First-principles data

AlEt3 adsorbed on W(110), with half a layer of O in threefold hollows (2×1), coverage 0.88 per nm², intact
functional: rev-vdW-DF2
remark: at best metastable, as a reacted form is lower in r2SCAN+rVV10
shortest H(adsorbate)-W(surface) bond length: 1.97 Å